VMo (Fd-3m) by hybrid DFT (HSE06) → elastic constant C44 5.01 GPa, Poisson's ratio (Hill average) 0.446